Simulation summary

formula & symmetry & system & method & remark & result \\
\hline
Ti2VC3(1 0 0) surface & No. 139 & d_slab = 4.5 Å & DFT-r2SCAN & - & work function 4.1 eV \\
Sc3C & No. 166 & neutral vacant Sc site (3-fold site), 36-site supercell & DFT (LDA) & - & density of states N(E) averaged over approximately EF ± 0.4 eV 1.190 states/eV per atom \\
TiNi6Ge6(10-11) surface & No. 191 & d_slab = 3.8 Å & DFT (LDA) & doubtful: it includes the strain energy of another functional's geometry & surface energy per unit area 1.7 J m⁻² \\
Au3Ag4(1 0 0) surface & No. 12 & d_slab = 12.3 Å & PET-OMat-S (machine-learned potential) & - & surface energy per unit area 0.8 J m⁻² \\